Computed values

## Li3Nb2S11 (No. 15)
PBEsol results
transverse speed of sound in a polycrystal: 1.535 km/s
elastic Debye temperature: 180.9 K

## CoPd4Ni2Cu (No. 99)
HSE06 results
remark: doubtful: it relaxed to a cell whose proportions differ from the given one's by over 8%
magnetic moment: 0.69 μB/atom